Calculated properties

Calculations on Ca2IrRhN2 [Pmmm] with LDA yield a density of states within about 0.4 eV of the Fermi level of 0.427 states/eV per atom.
Calculations on trigonal HfNbN2 [P-3m1, #164] (2/2 SL) with r2SCAN+SOC yield a density of states within about 0.4 eV of the Fermi level of 0.242 states/eV per atom.
Calculations on monoclinic La6As2SbBi3 [C2/m, #12] with LAK yield a density of states within about 0.4 eV of the Fermi level of 0.144 states/eV per atom.
With r2SCAN, we obtain for trigonal Al3N2As [P3m1, #156] a density of states within about 0.4 eV of the Fermi level of 0.089 states/eV per atom.
Calculations on monoclinic HfZrTi2Ge2Si6 [C2, #5] with r2SCAN yield a density of states within about 0.4 eV of the Fermi level of 0.328 states/eV per atom, a highest zone-centre vibration of the computed cell of 386.6 cm⁻¹ and an energy of mixing from HfTiGeSi3 and ZrTiGeSi3 in the C2 structure of 0.150 meV/atom.
Calculations on monoclinic Au2Ag8InSb [C2/m, #12] (at 2.5 GPa) with PBEsol (remark: doubtful) yield a density of states within about 0.4 eV of the Fermi level of 0.243 states/eV per atom.
With PBEsol, we obtain for monoclinic MgPt2Co [C2/m, #12] a density of states within about 0.4 eV of the Fermi level of 0.897 states/eV per atom, a spin polarisation near the Fermi level of -51.98 %, a highest zone-centre vibration of the computed cell of 369.6 cm⁻¹ and a largest spin moment on one atom of 1.811 μB.
Calculations on monoclinic ZrTe2Cl2 [C2/m, #12] with vdW-DF3-opt1 yield a density of states within about 0.4 eV of the Fermi level of 0.204 states/eV per atom.
Calculations on cubic In4Sb3As [Pm-3m, #221] with LDA yield a density of states within about 0.4 eV of the Fermi level of 0.556 states/eV per atom and a highest zone-centre vibration of the computed cell of 147.5 cm⁻¹.
Calculations on TaWV2Ge2 [P4mm] with PBEsol yield a density of states within about 0.4 eV of the Fermi level of 0.674 states/eV per atom and a highest zone-centre vibration of the computed cell of 330.2 cm⁻¹.
With HSE06, we obtain for tetragonal TiAg3 [I4/mmm, #139] a density of states within about 0.4 eV of the Fermi level of 0.398 states/eV per atom, a spin polarisation near the Fermi level of 11.26 % and a largest spin moment on one atom of 0.934 μB.
Calculations on trigonal Hf4ZrS9Te [P3m1, #156] (uniaxial strain ∥ [11-20]: +1.5%) with HSE06+D3(BJ) yield a density of states within about 0.4 eV of the Fermi level of 0.150 states/eV per atom, an energy relative to the unstrained cell of 1.996 meV/atom and a uniaxial stress, positive in tension of 1.986 GPa.
Calculations on monoclinic Ta5Mo [P2/m, #10] with optB88-vdW yield a density of states within about 0.4 eV of the Fermi level of 1.128 states/eV per atom.
With r2SCAN+D3(BJ), we obtain for orthorhombic SrAl2 [Imma, #74] a density of states within about 0.4 eV of the Fermi level of 0.276 states/eV per atom.
Calculations on AlInGaBSb4 [Pm] with PBEsol yield a density of states within about 0.4 eV of the Fermi level of 0.078 states/eV per atom and a highest zone-centre vibration of the computed cell of 501.1 cm⁻¹.
Calculations on monoclinic Hf3Ti6CN2 [C2/m, #12] with HSE06 yield a density of states within about 0.4 eV of the Fermi level of 0.428 states/eV per atom.